## H2O2 on Ir(111) precovered with C5HF6O2 (hfac) at 1.9 per nm², 1.61 nm² cell, hfac: hexafluoroacetylacetonate
RPBE//rev-vdW-DF2 results
remark: the same calculation in rev-vdW-DF2 missed its lab check on clean surfaces; an adsorbed state may be short-lived
E_ads (negative if bound): 0.27 eV

## the gas-phase protolysis SiCl(CH3)3 + CH3SH → SiCl(CH3)2(SCH3) + CH4
PBE0-D3(BJ)//ωB97X-D3(BJ) results
remark: the same calculation in ωB97M-V missed its lab check on activation energies
enthalpy barrier at 298 K with respect to the free reactants on the singlet potential energy surface: 191.8 kJ mol⁻¹

## excess Mo atom in non-crystalline CaMgSi2O6, midgap Fermi level
PBEsol on r2SCAN geometries results
remark: not checked against measurements; a learned potential made the glass; a higher charge may be more stable
most stable charge state: 3 e

## adsorbed H2 on Al3Sc(111) (mixed Al/Sc termination, N(CH3)2 precoverage 4.3 nm⁻²), slab cell with a surface area of 1.16 nm²
rev-vdW-DF2 results
remark: this method missed its lab check on clean surfaces
E_ads (negative if bound): -0.32 eV